Computed values

## In-Ga-Zn oxide (amorphous, 10:1:1 metal atomic ratio), In atom (bonded to 5 O; 3.95 Å from the defect) at an O vacancy (charge +2; the missing O was bonded to 3 In and 1 Zn; nearest metals In at 2.0 Å, Zn at 2.2 Å, In at 2.2 Å, In at 2.9 Å and Zn at 3.1 Å)
r²SCAN results
remark: such values missed their lab check, which had only other elements; a learned potential made the glass; includes a lasting rearrangement of the glass
quadrupole coupling C_Q of ¹¹⁵In: -336 MHz
field-gradient asymmetry η: 0.56

## In-Ga-Zn oxide (amorphous, 3:2:1 metal atomic ratio), In atom (bonded to 6 O at 2.07 to 2.62 Å), melt-quench model no. 3, without defects
LAK on r2SCAN geometries results
remark: such values missed their lab check, which had only other elements; a learned potential made the glass
quadrupole coupling C_Q of ¹¹⁵In: 205 MHz

## In-Ga-Zn oxide (amorphous, 1:4:1 metal atomic ratio), In atom (bonded to 6 O; to 5 O without the defect; 3.84 Å from the defect) at an O vacancy (charge 0; the missing O was bonded to 1 In, 1 Ga and 1 Zn; nearest metals Ga at 1.5 Å, In at 1.8 Å, Zn at 2.5 Å, Ga at 3.3 Å and Ga at 3.5 Å)
r²SCAN results
remark: such values missed their lab check, which had only other elements; a learned potential made the glass
quadrupole coupling C_Q of ¹¹⁵In: 190 MHz
field-gradient asymmetry η: 0.71

## amorphous In-Ga-O with In:Ga = 1:1, In atom (bonded to 5 O; to 6 O without the defect; 3.44 Å from the defect) at an O vacancy with one H 3.4 Å away (charge -1; as H on metal; the missing O was bonded to 3 In and 1 Ga; the metals nearest to the vacant site are In at 1.5 Å, In at 2.0 Å, Ga at 2.2 Å, In at 3.3 Å and Ga at 3.6 Å)
HSE06 on r2SCAN geometries results
remark: such values missed their lab check, which had only other elements; a learned potential made the glass; metals trap two of the electrons, and in HSE06 such forms are almost never as stable as charge +1
quadrupole coupling C_Q of ¹¹⁵In: 328 MHz

## In-Ga-Zn oxide (amorphous, 5:1:3 metal atomic ratio), In atom (neighbours O at 2.06, 2.13, 2.16 and 2.20 Å; H at 1.85 Å; nearest metal Zn at 3.10 Å; 1.85 Å from the defect) at an O vacancy holding one H (charge -1; as H on metal; the missing O was bonded to 4 In; nearest metals In at 1.8 Å, In at 1.9 Å, In at 2.1 Å, In at 2.8 Å and Ga at 3.7 Å)
LAK on r2SCAN geometries results
remark: such values missed their lab check, which had only other elements; a learned potential made the glass; it may ionize in a larger cell; metals trap two of the electrons, and in HSE06 such forms are almost never as stable as charge +1
quadrupole coupling C_Q of ¹¹⁵In: 142 MHz
field-gradient asymmetry η: 0.58

## glassy In<sub>2</sub>O<sub>3</sub>, In atom (bonded to 5 O at 2.07 to 2.24 Å), melt-quench model no. 5, without defects
r2SCAN with semicore states results
remark: such values missed their lab check, which had only other elements; a learned potential made the glass
quadrupole coupling C_Q of ¹¹⁵In: -244 MHz

## amorphous In-Ga-O with In:Ga = 3:1, In atom (bonded to 6 O at 2.19 to 2.37 Å), melt-quench model no. 6, without defects
r2SCAN with semicore states results
remark: such values missed their lab check, which had only other elements; a learned potential made the glass
quadrupole coupling C_Q of ¹¹⁵In: 195 MHz

## amorphous In-Zn-O with In:Zn = 2:1, In atom (bonded to 5 O; 3.42 Å from the defect) at interstitial H (charge -1; as H on metal; nearest metals In at 1.9 Å, In at 1.9 Å, In at 2.5 Å, In at 3.1 Å and In at 3.4 Å)
HSE06 on r2SCAN geometries results
remark: such values missed their lab check, which had only other elements; a learned potential made the glass; the structure isn't a minimum in HSE06; usually not the lowest form at this charge; includes a lasting rearrangement of the glass
quadrupole coupling C_Q of ¹¹⁵In: -136 MHz

## In-Ga-Zn oxide (amorphous, 1:1:2 metal atomic ratio), In atom (bonded to 4 O; to 5 O without the defect; 2.28 Å from the defect) at an O vacancy (charge +2; the missing O was bonded to 2 In and 1 Ga; nearest metals In at 2.3 Å, In at 2.3 Å, Ga at 3.2 Å, Ga at 3.3 Å and Ga at 3.3 Å)
r²SCAN results
remark: such values missed their lab check, which had only other elements; a learned potential made the glass; includes a lasting rearrangement of the glass
quadrupole coupling C_Q of ¹¹⁵In: -237 MHz
field-gradient asymmetry η: 0.85

## amorphous In-Zn-O with In:Zn = 5:1, In atom (bonded to 6 O; 2.97 Å from the defect) at an O vacancy holding two H (charge +2; as one H on metal and a hydroxyl; the missing O was bonded to 3 In; nearest metals In at 1.9 Å, In at 2.2 Å, In at 2.7 Å, In at 3.1 Å and In at 3.3 Å)
r²SCAN results
remark: such values missed their lab check, which had only other elements; a learned potential made the glass
quadrupole coupling C_Q of ¹¹⁵In: -366 MHz
field-gradient asymmetry η: 0.43

## In-Ga-Zn oxide (amorphous, 2:1:3 metal atomic ratio), In atom (bonded to 5 O; 3.08 Å from the defect) (the higher in coupling of 2 such) at an O vacancy with one H 3.6 Å away (charge -1; as H on metal; the missing O was bonded to 1 In, 2 Ga and 1 Zn; the metals nearest to the vacant site are Ga at 1.3 Å, In at 1.7 Å, Zn at 2.7 Å, Ga at 3.1 Å and Zn at 3.3 Å)
r²SCAN results
remark: such values missed their lab check, which had only other elements; a learned potential made the glass; metals trap two of the electrons, and in HSE06 such forms are almost never as stable as charge +1
quadrupole coupling C_Q of ¹¹⁵In: 186 MHz
field-gradient asymmetry η: 0.84

## amorphous In-Ga-O with In:Ga = 2:1, In atom (bonded to 6 O; 3.08 Å from the defect) at an O vacancy with one H 4.4 Å away (charge +1; as H on metal; the missing O was bonded to 1 In and 2 Ga; the metals nearest to the vacant site are Ga at 2.1 Å, Ga at 2.5 Å, In at 2.7 Å, In at 3.1 Å and Ga at 3.2 Å)
HSE06 on r2SCAN geometries results
remark: such values missed their lab check, which had only other elements; a learned potential made the glass
quadrupole coupling C_Q of ¹¹⁵In: 284 MHz

## amorphous In-Zn-O with In:Zn = 1:5, In atom (with a share of the trapped electrons; neighbours O at 2.17, 2.17, 2.22 and 2.32 Å; nearest metal Zn at 2.74 Å; 2.77 Å from the defect) at interstitial H (charge -1; as a hydroxyl; nearest metals Zn at 2.4 Å, Zn at 2.5 Å, Zn at 2.7 Å, Zn at 2.8 Å and In at 2.8 Å)
LAK on r2SCAN geometries results
remark: such values missed their lab check, which had only other elements; a learned potential made the glass; it may ionize in a larger cell; metals trap two of the electrons, and in HSE06 such forms are almost never as stable as charge +1; includes a lasting rearrangement of the glass
quadrupole coupling C_Q of ¹¹⁵In: 149 MHz
field-gradient asymmetry η: 0.72

## In-Ga-Zn oxide (amorphous, 1:2:1 metal atomic ratio), In atom (bonded to 6 O; 3.86 Å from the defect) at an O vacancy (charge 0; the missing O was bonded to 1 In and 2 Zn; nearest metals Zn at 1.6 Å, In at 1.6 Å, Zn at 1.9 Å, Ga at 3.4 Å and Ga at 3.6 Å)
LAK on r2SCAN geometries results
remark: such values missed their lab check, which had only other elements; a learned potential made the glass
quadrupole coupling C_Q of ¹¹⁵In: -70 MHz

## amorphous In-Ga-O with In:Ga = 1:2, In atom (neighbours O at 2.11, 2.17, 2.23, 2.27 and 2.35 Å; H at 1.85 Å; nearest metal Ga at 3.06 Å; 1.85 Å from the defect) at interstitial H (charge -1; as H on metal; nearest metals In at 1.8 Å, In at 2.0 Å, Ga at 2.7 Å, Ga at 2.9 Å and Ga at 3.0 Å)
HSE06 on r2SCAN geometries results
remark: such values missed their lab check, which had only other elements; a learned potential made the glass; usually not the lowest form at this charge
quadrupole coupling C_Q of ¹¹⁵In: 286 MHz
field-gradient asymmetry η: 0.68

## amorphous InGaZnO4, In atom (bonded to 5 O; 3.42 Å from the defect) at an O vacancy holding one H (charge -1; as H on metal; the missing O was bonded to 2 Ga and 1 Zn; nearest metals Ga at 1.4 Å, Zn at 1.9 Å, Ga at 2.3 Å, Ga at 3.0 Å and Zn at 3.4 Å)
r²SCAN results
remark: such values missed their lab check, which had only other elements; a learned potential made the glass; it may ionize in a larger cell; metals trap two of the electrons, and in HSE06 such forms are almost never as stable as charge +1
quadrupole coupling C_Q of ¹¹⁵In: 143 MHz
field-gradient asymmetry η: 0.44

## In-Ga-Zn oxide (amorphous, 4:1:1 metal atomic ratio), In atom (bonded to 6 O; 3.33 Å from the defect) at interstitial H (charge -1; as H on metal; nearest metals Ga at 1.6 Å, In at 2.8 Å, In at 3.1 Å, In at 3.3 Å and Ga at 3.3 Å)
HSE06 on r2SCAN geometries results
remark: such values missed their lab check, which had only other elements; a learned potential made the glass; usually not the lowest form at this charge
quadrupole coupling C_Q of ¹¹⁵In: 215 MHz

## In-Ga-Zn oxide (amorphous, 4:2:3 metal atomic ratio), In atom (bonded to 6 O; 2.52 Å from the defect) at an O vacancy with one H 2.2 Å away (charge -1; as H on metal; the missing O was bonded to 2 In and 2 Ga; the metals nearest to the vacant site are In at 1.5 Å, Zn at 1.7 Å, In at 2.3 Å, Ga at 2.8 Å and Ga at 3.7 Å)
LAK on r2SCAN geometries results
remark: such values missed their lab check, which had only other elements; a learned potential made the glass; metals trap two of the electrons, and in HSE06 such forms are almost never as stable as charge +1
quadrupole coupling C_Q of ¹¹⁵In: -138 MHz

## amorphous In-Ga-Zn oxide (In:Ga:Zn = 2:3:1), In atom (bonded to 5 O and 1 H; to 6 O without the defect; 1.92 Å from the defect) at interstitial H (charge -1; as H on metal; nearest metals In at 1.9 Å, In at 1.9 Å, In at 2.8 Å, Ga at 3.0 Å and Ga at 3.1 Å)
r²SCAN results
remark: such values missed their lab check, which had only other elements; a learned potential made the glass; usually not the lowest form at this charge; includes a lasting rearrangement of the glass
quadrupole coupling C_Q of ¹¹⁵In: 252 MHz
field-gradient asymmetry η: 0.21

## amorphous In-Zn-O with In:Zn = 1:2, In atom (bonded to 5 O; 3.98 Å from the defect) at an O vacancy holding one H (charge +1; as H on metal; the missing O was bonded to 1 In and 3 Zn; nearest metals Zn at 1.9 Å, Zn at 1.9 Å, In at 2.4 Å, Zn at 2.8 Å and In at 3.0 Å)
r²SCAN results
remark: such values missed their lab check, which had only other elements; a learned potential made the glass; includes a lasting rearrangement of the glass
quadrupole coupling C_Q of ¹¹⁵In: 225 MHz
field-gradient asymmetry η: 0.75

## amorphous In-Ga-Zn oxide (In:Ga:Zn = 3:1:1), In atom (bonded to 6 O; 3.45 Å from the defect) at an O vacancy (charge +2; the missing O was bonded to 1 In and 2 Ga; nearest metals Ga at 2.1 Å, Ga at 2.2 Å, In at 2.8 Å, In at 3.4 Å and In at 3.5 Å)
LAK on r2SCAN geometries results
remark: such values missed their lab check, which had only other elements; a learned potential made the glass
quadrupole coupling C_Q of ¹¹⁵In: 163 MHz

## In-Ga-Zn oxide (amorphous, 5:1:6 metal atomic ratio), In atom (neighbours O at 2.12, 2.17, 2.18 and 2.20 Å; H at 1.86 Å; nearest metal Zn at 3.17 Å; 1.86 Å from the defect) at an O vacancy with one H 2.0 Å away (charge -1; as H on metal; the missing O was bonded to 1 In, 1 Ga and 1 Zn; the metals nearest to the vacant site are Zn at 1.6 Å, Ga at 1.7 Å, In at 2.3 Å, Zn at 3.4 Å and In at 3.4 Å)
LAK on r2SCAN geometries results
remark: such values missed their lab check, which had only other elements; a learned potential made the glass; it may ionize in a larger cell; metals trap two of the electrons, and in HSE06 such forms are almost never as stable as charge +1
quadrupole coupling C_Q of ¹¹⁵In: 165 MHz
field-gradient asymmetry η: 0.81

## amorphous In-Zn-O with In:Zn = 1:1, In atom (bonded to 5 O at 2.05 to 2.27 Å), melt-quench model no. 6, without defects
LAK on r2SCAN geometries results
remark: such values missed their lab check, which had only other elements; a learned potential made the glass
quadrupole coupling C_Q of ¹¹⁵In: -298 MHz

## In-Ga-Zn oxide (amorphous, 2:1:2 metal atomic ratio), In atom (bonded to 6 O; 3.02 Å from the defect) at interstitial H (charge -1; as H on metal; nearest metals Ga at 1.7 Å, In at 1.8 Å, Zn at 3.0 Å, In at 3.0 Å and Zn at 3.1 Å)
HSE06 on r2SCAN geometries results
remark: such values missed their lab check, which had only other elements; a learned potential made the glass; usually not the lowest form at this charge; includes a lasting rearrangement of the glass
quadrupole coupling C_Q of ¹¹⁵In: -208 MHz